Hf(NEtMe)4 adsorbed on Si(100)-(2×1), with one OH and one H on each dimer, and every OH on the same side of the row (coverage 0.42 per nm², reacted: HfC12H33N4 (with H from the surface, on O)) was studied in rev-vdW-DF2//r²SCAN+rVV10 (remark: not checked against measurements; other products may be lower), where its reactive adsorption energy from the gas (negative if exothermic) equals -2.27 eV. Within RPBE-D3//r²SCAN+rVV10, CH<sub>2</sub> on hydroxylated α-quartz SiO<sub>2</sub>(0001) with 9.7 geminal (Q2) silanols per nm² (coverage 0.70 per nm², reacted: CH3O (with OH from the surface, on Si)) (remark: the same calculation in r2SCAN+rVV10 missed its lab check; other products may be lower) is found to have a reactive adsorption energy from the gas (negative if exothermic) of -2.65 eV. Mo(CO)6 adsorbed on amorphous Si3N4 with 4.3 NH2 and 4.3 NH per nm² (coverage 0.86 per nm², reacted: MoC6H2NO6 (with NH2 from the surface, on Si)) was studied in RPBE-D3//r²SCAN+rVV10 (remark: not checked against measurements; one small patch, and a learned potential made the glass; the surface is metastable, as it has a lower form; other products may be lower), where its reactive adsorption energy from the gas (negative if exothermic) equals -0.43 eV. Within HSE06-D3//r²SCAN+rVV10, SiMe3(OH) adsorbed on bare α-Al2O3(0001) (coverage 0.73 per nm², reacted: split into SiC2H7O (on Al and O) and CH3 (on Al), 1 Si-C bond opened) (remark: not checked against measurements; other products may be lower) is found to have a reactive adsorption energy from the gas (negative if exothermic) of -2.14 eV. Within rev-vdW-DF2, GaCl<sub>3</sub> on an otherwise clean Mo(110) surface (coverage 0.89 per nm², reacted: split into Ga (on Mo) and 3 × Cl (on Mo), 3 Ga-Cl bonds opened) (remark: the same calculation in r2SCAN+rVV10 missed its lab check; counts from the monomer, though the vapour can be largely dimers) is found to have a reactive adsorption energy from the gas (negative if exothermic) of -5.58 eV. GaMe3 adsorbed on fluorinated wurtzite ZnO(10-10), with 11.9 F per nm² (coverage 0.75 per nm², reacted: split into GaC2H6 (on F and O) and CH3 (on Zn), 1 Ga-C bond opened) was studied in rev-vdW-DF2//r²SCAN+rVV10 (remark: not checked against measurements; the surface is metastable, as it has a lower form; other products may be lower), where its reactive adsorption energy from the gas (negative if exothermic) equals -1.45 eV. HfCp2Cl2 adsorbed on hydroxylated monoclinic ZrO2(-111), with 4.5 bridging OH per nm² (coverage 0.75 per nm², reacted: split into HfC10H10Cl (on O) and Cl (on Zr), 1 Hf-Cl bond opened) was studied in ωB97M-V//r²SCAN+rVV10 (remark: not checked against measurements; other products may be lower), where its reactive adsorption energy from the gas (negative if exothermic) equals -1.96 eV. Within rev-vdW-DF2//r²SCAN+rVV10, SiF4 adsorbed on fluorinated monoclinic HfO2(001), with 7.6 bridging F per nm² (coverage 0.95 per nm², reacted: split into SiF3 (on Hf and O) and F (on Hf), 1 Si-F bond opened) (remark: not checked against measurements; one of several forms of this termination; the surface is metastable, as it has a lower form; other products may be lower) is found to have a reactive adsorption energy from the gas (negative if exothermic) of -1.21 eV. the NH adsorption complex on Si<sub>0.5</sub>Ge<sub>0.5</sub>(100)-(2x1) at an hydrogen coverage of one atom per dimer atom (coverage 0.82 per nm², reacted: NH2 (with H from the surface, on Si)) was studied in r²SCAN+rVV10 (remark: not checked against measurements; one random arrangement of the alloy; other products may be lower), where its reactive adsorption energy from the gas (negative if exothermic) equals -4.71 eV. Hf(NMe2)4 adsorbed on fluorinated rutile TiO2(110), with 5.2 terminal F and 5.2 bridging F per nm² (coverage 0.87 per nm², reacted: its Hf on 2 F, rearranged, and in the adsorbate 1 Hf-N and 1 C-H bonds opened and 1 N-H and 1 C-N bonds formed) was studied in rev-vdW-DF2//r²SCAN+rVV10 (remark: not checked against measurements; electrons probably enter the slab's conduction band, so it's sensitive to the cell and method; depends on the slab's thickness; the surface is metastable, as it has a lower form; other products may be lower), where its reactive adsorption energy from the gas (negative if exothermic) equals -4.24 eV. SF6 adsorbed on bare AlN(10-10) (coverage 1.08 per nm², reacted: split into SF3 (on N) and 3 × F (on Al), 3 S-F bonds opened) was studied in HSE06-D3//r²SCAN+rVV10 (remark: not checked against measurements; other products may be lower), where its reactive adsorption energy from the gas (negative if exothermic) equals -5.40 eV. Within RPBE, adsorbed H<sub>2</sub>S on the clean (001) surface of C54-TiSi<sub>2</sub> (coverage 0.64 per nm², reacted: split into SH (on Si and Ti) and H (on Si and Ti), 1 S-H bond opened) (remark: not checked against measurements; the thin slab distorts; the surface is metastable, as it has a lower form; other products may be lower) is found to have a reactive adsorption energy from the gas (negative if exothermic) of -1.19 eV.